DFT results

At the r2SCAN+rVV10 level, tetragonal NaZnPSe₄ (I4̄) shows an electron effective mass m* of 1.90 m₀.
According to r2SCAN meta-GGA, monoclinic Ca₈Mg₂Pd (C2/m) has an imaginary part of the interband dielectric function at 3 eV of 3.6 and an imaginary part of the interband dielectric function at 5 eV of 3.0.
According to r2SCAN meta-GGA, tetragonal YCo₂RuC (P4/mmm) has a maximum local spin magnetic moment μ_spin within a sphere of 1.17 Bohr magnetons and a total energy of the lowest non-AM ordering minus that of the lowest AM ordering of -162 meV per magnetic atom.
According to r2SCAN+rVV10, rhombohedral Sn₃TeSe₈ (R3̄m) has an imaginary part of the interband dielectric function at 3 eV of 15 and an imaginary part of the interband dielectric function at 5 eV of 9.9.
According to r2SCAN shifted to the HSE06 gap, LiScGa2Cl6 (P21/c) has an index of refraction along b at a wavelength of 589 nm of 2.03, an index of refraction at 589 nm almost perpendicular to the ab-plane of 2.03 and a RI at 589 nm (vibration direction 5° from a) of 2.05.
According to r2SCAN meta-GGA, Au8GaSb2 (C2/m) has a reflectance at 450 nm of 64 %, a reflectance at 550 nm of 68 %, a reflectance at 633 nm of 71 % and a reflectance at 650 nm of 71 %.
According to r2SCAN meta-GGA, cubic AgIr₅S₈ (F4̄3m) has a compression modulus of 133 GPa.
According to r2SCAN meta-GGA, orthorhombic La₃Ni₂Cu₂Ge₂Si₂ (Immm) has a number of electrons in occupied 5d states per La atom of 2.2, a centre of gravity of the occupied La 5d states with respect to the Fermi energy of -2.46 eV, a number of electrons in occupied 4f states per La atom of 0.2, a centre of gravity of the occupied La 4f states with respect to the Fermi energy of -1.59 eV, a number of electrons in occupied 3d states per Ni atom of 8.9 and a centre of gravity of the occupied Ni 3d states with respect to the Fermi energy of -1.69 eV.
At the HSE06 hybrid DFT level, monoclinic CaSnSiO₅ (C2/c) shows a calculated band gap Eg of 5.33 eV.
According to r2SCAN meta-GGA, orthorhombic Sr₂Pt₃Au₄ (Fmmm) has a N(EF) with SOC of 0.30 per eV per atom.
According to r2SCAN+rVV10, CeAgIBr4 (C2/m) has a DOS-weighted average of E − E_VBM over occupied I 5p states of -1.30 eV, a number of electrons in occupied 4p states per Br atom of 5.3 and a DOS-weighted average of E − E_VBM over occupied Br 4p states of -1.85 eV.
At the r2SCAN meta-GGA level, hexagonal Sc₅Sn₃ (P6₃/mcm) shows a shear modulus μ of 56.1 GPa, a modulus of elasticity in tension of 136 GPa, a Poisson's ratio σ of 0.21, a mass density of 5.15 g/cc, a bulk modulus −V(∂P/∂V) of 76.6 GPa and a universal anisotropy index A^U of 0.06.
According to r2SCAN+rVV10, monoclinic C₄H₁₄Ga₂N₂Se₅ (C2/c) has a ⟨V_Bader⟩(N) of 12.8 Å³, a ⟨V_Bader⟩(H) of 5.3 Å³, a ⟨V_Bader⟩(Ga) of 14.1 Å³, a ⟨V_Bader⟩(C) of 8.2 Å³ and a ⟨V_Bader⟩(Se) of 37.0 Å³.
According to r2SCAN meta-GGA, monoclinic Cu₂Ga₃ (C2/c) has an ε1 at 633 nm of -18 and an optical dielectric constant (imaginary part, 633 nm) of 27.
At the r2SCAN meta-GGA level, monoclinic RbC₃O₃ (C2/m) shows an average QTAIM charge of Rb of 0.90 e, an average QTAIM charge of C of 0.89 e and an average QTAIM charge of O of -1.19 e.
At the r2SCAN meta-GGA level, tetragonal BaAg₆Sb₂ (P4/mmm) shows a formation energy per atom of -0.28 eV per atom.